aluminium nitride (AlN), Hf_{Al}-O_{N} complex, charge -1, spin 1/2, about Cs symmetry, nucleus: N with 4 Al at 1.88 to 1.92 Å, 3.53 Å from the atom with the most spin, mean of 2 alike
functional: r2SCAN on HSE06 geometries
remark: in a test radical the isotropic part was over 25% off the all-electron value
isotropic ¹⁴N hfcc: 16.1 MHz
¹⁴N anisotropic hyperfine constant b (A∥ = a + 2b): 1.17 MHz